Computed values

Q: What does an optimally tuned hybrid with spin-orbit coupling give for C2MgO6Sr [R-3, rhombohedral]?
A: The theoretical E_gap is 9.31 eV.

Task: estimate the PBE result for PrRu2Ge2 [I4/mmm].
Answer: ΔE_f -0.63 eV per atom

Task: estimate the r2SCAN result for CaMnSn [P4/nmm, tetragonal].
Answer: bulk modulus K 48 GPa

Q: What does r2SCAN give for Fe6NRh2 [I4/mmm, tetragonal]?
A: The largest atom-resolved magnetic moment is 3.13 μ_B, the μ_0M is 1.99 T, the magnitude of the spin polarisation P at the Fermi energy is 40 % and the ferromagnetic stabilization energy relative to the lowest competing magnetic order is 118 meV per magnetic atom.

Q: What does r²SCAN+rVV10 give for Li3MoO4(OH) [R3m]?
A: The density ρ is 2.68 g/cc, the ΔE vs. competing phases is 55 meV atom⁻¹ and the cohesive energy is 4.83 eV per atom.

Task: estimate the r2SCAN result for Cu3O2 [I-42d, tetragonal].
Answer: volume per atom 13.7 Å^3/atom

Q: What does r²SCAN+rVV10 give for AgCl3Co [C2221, orthorhombic]?
A: The ΔE_f is -0.84 eV per atom.

Task: estimate the r²SCANh result for K3Na(NO3)4 [R3].
Answer: theoretical direct band gap 3.64 eV, density ρ 2.22 g/cc and ΔE vs. competing phases 8 meV atom⁻¹

Task: estimate the PBE result for Au3Cd14Na2 [R-3m, rhombohedral].
Answer: magnetic moment per atom 0.00 μB/atom

Q: What does r2SCAN give for O2Si [Pmc21, orthorhombic]?
A: The magnetic moment per atom is 0.00 μB/atom.

Task: estimate the PBEsol result for Li2Cr3Ni9P7 [P-6].
Answer: ΔE_f -0.69 eV per atom

Q: What does r2SCAN give for CsCoAuAs [P4/nmm]?
A: The largest atom-resolved magnetic moment is 0.81 μ_B, the μ_0M is 0.00 T, the magnitude of the spin polarisation P at the Fermi energy is 0.0 % and the ferromagnetic stabilization energy relative to the lowest competing magnetic order is -19 meV per magnetic atom.